TiVNi6 (P-6m2, #187) was studied in r²SCAN, where its average Bader charge of Ti equals 1.46 e, its average Bader charge of V equals 1.17 e and its average Bader charge of Ni equals -0.44 e.
Within r²SCAN, Sc4Al3Ge (Pmm2) is found to have an average Bader charge of Sc of 1.44 e, an average Bader charge of Al of -1.13 e and an average Bader charge of Ge of -2.35 e.
CaCuO2 (Cmcm, #63) was studied in r²SCAN+U, where its average Bader charge of Ca equals 1.57 e, its average Bader charge of Cu equals 1.05 e and its average Bader charge of O equals -1.31 e.
La5Cu2Au3Al15 (I4mm, #107) was studied in r²SCAN, where its average Bader charge of La equals 1.41 e, its average Bader charge of Cu equals -2.21 e, its average Bader charge of Au equals -3.09 e and its average Bader charge of Al equals 0.44 e.
L12 Ni3Pd (Pm-3m, #221) was studied in r²SCAN, where its average Bader charge of Ni equals 0.13 e and its average Bader charge of Pd equals -0.40 e.
Within r²SCAN, La4CrGa12 (Im-3m, #229) is found to have an average Bader charge of La of 1.33 e, an average Bader charge of Cr of 0.48 e and an average Bader charge of Ga of -0.48 e.
Within r²SCAN+rVV10, BiInS3 (Ama2, #40) is found to have an average Bader charge of Bi of 1.33 e, an average Bader charge of In of 1.36 e and an average Bader charge of S of -0.90 e.
Mg5Au (P-62m, #189) was studied in r²SCAN, where its average Bader charge of Mg equals 1.30 e and its average Bader charge of Au equals -4.10 e.
Within r²SCAN+rVV10, Tl3PbIn3I8 (R-3m, #166) is found to have an average Bader charge of Tl of 0.58 e, an average Bader charge of Pb of 1.03 e, an average Bader charge of In of 0.64 e and an average Bader charge of I of -0.58 e.
Within r²SCAN, Y2O2(SO4) (C2/c) is found to have an average Bader charge of Y of 2.27 e, an average Bader charge of S of 4.10 e and an average Bader charge of O of -1.44 e.
Within r²SCAN+rVV10, SrScInCl6 (P-31c) is found to have an average Bader charge of Sr of 1.64 e, an average Bader charge of Sc of 2.02 e, an average Bader charge of In of 0.85 e and an average Bader charge of Cl of -0.75 e.
WRh6Zn5 (Cmmm, #65) was studied in r²SCAN, where its average Bader charge of W equals 1.14 e, its average Bader charge of Rh equals -0.56 e and its average Bader charge of Zn equals 0.44 e.
Within r²SCAN, Ca5V3O13 (P63/m, #176) is found to have an average Bader charge of Ca of 1.64 e, an average Bader charge of V of 2.23 e and an average Bader charge of O of -1.15 e.
Within r²SCAN, ZrCuAgIn (F-43m, #216) is found to have an average Bader charge of Zr of 1.48 e, an average Bader charge of Cu of -0.65 e, an average Bader charge of Ag of -0.84 e and an average Bader charge of In of 0.00 e.
Zr3RuB7 (Cmcm, #63) was studied in r²SCAN, where its average Bader charge of Zr equals 1.65 e, its average Bader charge of Ru equals -0.04 e and its average Bader charge of B equals -0.70 e.
Within r²SCAN+rVV10, CrSnS3 (R-3) is found to have an average Bader charge of Cr of 1.41 e, an average Bader charge of Sn of 1.35 e and an average Bader charge of S of -0.92 e.
Within r²SCAN+rVV10, AgAlP2S6 (C2, #5) is found to have an average Bader charge of Ag of 0.47 e, an average Bader charge of Al of 2.32 e, an average Bader charge of P of 1.19 e and an average Bader charge of S of -0.86 e.
Within r²SCAN+rVV10, Sr6Bi2SbP (P21/c) is found to have an average Bader charge of Sr of 1.39 e, an average Bader charge of Bi of -2.06 e, an average Bader charge of Sb of -2.08 e and an average Bader charge of P of -2.14 e.
Within r²SCAN+rVV10, Fr2AmBr4 (I4/mmm, #139) is found to have an average Bader charge of Fr of 0.87 e, an average Bader charge of Am of 1.46 e and an average Bader charge of Br of -0.80 e.
CaMg4Rh2 (P42/mnm, #136) was studied in r²SCAN, where its average Bader charge of Ca equals 1.39 e, its average Bader charge of Mg equals 1.37 e and its average Bader charge of Rh equals -3.44 e.
RuIn3 (P42/mnm, #136) was studied in r²SCAN, where its average Bader charge of Ru equals -0.85 e and its average Bader charge of In equals 0.28 e.
Y11Ir4In9 (Cmmm, #65) was studied in r²SCAN, where its average Bader charge of Y equals 1.55 e, its average Bader charge of Ir equals -2.02 e and its average Bader charge of In equals -0.99 e.
LuRu3B2 (P6/mmm) was studied in r²SCAN, where its average Bader charge of Lu equals 1.65 e, its average Bader charge of Ru equals -0.36 e and its average Bader charge of B equals -0.28 e.
potassium ditelluride (P-62m, #189) was studied in r²SCAN+rVV10, where its average Bader charge of K equals 0.80 e and its average Bader charge of Te equals -0.80 e.
Within r²SCAN, Mg4PtCu2 (R-3m) is found to have an average Bader charge of Mg of 1.52 e, an average Bader charge of Pt of -2.56 e and an average Bader charge of Cu of -1.75 e.
Mg2InNbO6 (R3) was studied in r²SCAN, where its average Bader charge of Mg equals 1.76 e, its average Bader charge of In equals 1.97 e, its average Bader charge of Nb equals 2.87 e and its average Bader charge of O equals -1.39 e.
Within r²SCAN+rVV10, KCrP2SeS6 (C2) is found to have an average Bader charge of K of 0.87 e, an average Bader charge of Cr of 1.42 e, an average Bader charge of P of 1.45 e, an average Bader charge of Se of -0.29 e and an average Bader charge of S of -0.81 e.
Within r²SCAN+rVV10, NiVTe (P-3m1, #164) is found to have an average Bader charge of Ni of -0.41 e, an average Bader charge of V of 0.84 e and an average Bader charge of Te of -0.43 e.
Within r²SCAN, Mn2Pt5Sn (Pbam) is found to have an average Bader charge of Mn of 1.07 e, an average Bader charge of Pt of -0.62 e and an average Bader charge of Sn of 0.95 e.
Within r²SCAN, TiNbNi (Fddd) is found to have an average Bader charge of Ti of 1.16 e, an average Bader charge of Nb of 0.18 e and an average Bader charge of Ni of -1.34 e.
Within r²SCAN+rVV10, alumohydrocalcite (CaAl2(CO3)2(OH)4·4H2O) is found to have an average Bader charge of Ca of 1.67 e, an average Bader charge of Al of 2.60 e, an average Bader charge of H of 0.64 e, an average Bader charge of C of 2.38 e and an average Bader charge of O of -1.38 e.
ZnMnCl6 (P-31m, #162) was studied in r²SCAN+U+rVV10, where its average Bader charge of Zn equals 1.22 e, its average Bader charge of Mn equals 1.65 e and its average Bader charge of Cl equals -0.48 e.